Calculated properties

According to r²SCAN, B19 TiPt [Pmma] (-1% biaxial strain in the (100) plane) has a largest Pt–ligand distance in the first coordination shell of 2.948 Å and a strain along the (100) plane normal of 0.857 %.

At the SevenNet-l3i5 (machine-learned potential) level, tetragonal Fe<sub>4</sub>Pd<sub>3</sub>Ni [I4/mmm] shows an arithmetic mean of the Voigt and Reuss shear moduli of 38.52 GPa, a VRH Young's modulus of 107.4 GPa, a single-crystal elastic constant C11 of 184.0 GPa, a single-crystal elastic constant C12 of 163.2 GPa, a single-crystal elastic constant C13 of 139.3 GPa and a single-crystal elastic constant C33 of 281.4 GPa.

At the GGA-PBEsol level, orthorhombic HfZr<sub>3</sub>SiC<sub>2</sub> [Cmcm] shows a mean atomic volume of 15.6 A^3/atom.

According to HSE12s+SOC, tetragonal TiPt<sub>6</sub>Sn [P4/mmm] has a density of electronic states g(E) within roughly 0.2 eV on either side of the Fermi level of 0.223 states/eV per atom.

At the LDA level, orthorhombic ordered PbGe<sub>0.75</sub>Sn<sub>0.25</sub> [Amm2] (1 GPa) shows a calculated bandgap energy of 0.00 eV.

According to PET-OMAD-S (machine-learned potential), HfScCu2Si2 [P21/m] (+1.2% biaxial strain in the (100) plane) has a strain energy per atom of 3.405 meV atom⁻¹ and an average in-plane normal stress (+ tensile, − compressive) of 3.015 GPa.

At the GGA-PBEsol level, Pd3NiAu2 [P4/mmm] (spins alternating (110) planes) shows a net spin moment of 0.00 Bohr magnetons per atom.

According to GGA-PBEsol, tetragonal Ti<sub>4</sub>NbN<sub>5</sub> [I4/mmm] has a formation energy from the elements of -1.80 eV/atom.

According to r²SCAN, ScBiS3 [R3c] (+1% biaxial strain in the (0001) plane) (remark: doubtful: two programs disagree under PBEsol) has a directional harmonic mean hole mass ⟨1/m<sub>h</sub>*⟩⁻¹ of 1.022 m₀.

According to r²SCAN-L, antiperovskite Ca<sub>3</sub>SnO [Pm-3m] (+1.5% [111] uniaxial strain) has a strain energy per atom of 1.715 meV atom⁻¹ and a uniaxial tensile stress (negative in compression) of 1.870 GPa.

At the r²SCAN level, Sr2NCl [R-3m] shows an average electron effective mass of 0.54 m₀.

According to LDA, K2HgSnS4 [C2] has a calculated bandgap energy of 1.66 eV.

At the r²SCAN level, orthorhombic TaCoNi [Cmcm] shows a density of electronic states g(E) within roughly 0.2 eV on either side of the Fermi level of 0.716 states/eV per atom.

At the BLYP level, tetragonal Ca<sub>2</sub>Ir<sub>4</sub>ZnGa<sub>3</sub> [P-4m2] shows a density of electronic states g(E) within roughly 0.2 eV on either side of the Fermi level of 0.338 states/eV per atom.

At the mTASK level, V4MnRu [P4/mmm] (+3% shear strain between [100] and [001]) shows a density of electronic states g(E) within roughly 0.2 eV on either side of the Fermi level of 0.535 states/eV per atom.

According to GGA-PBEsol, Au12Sn3Sb [Fmm2] has a volumetric mass density of 15.91 g cm⁻³, an average nearest-neighbor distance ⟨d<sub>NN</sub>⟩ of 2.915 Å, a length of lattice vector a of 9.837 Å, a lattice parameter b of 11.78 Å, a cell length c of 10.23 Å and an average Au-site bond length (12 nearest neighbors) of 2.969 Å.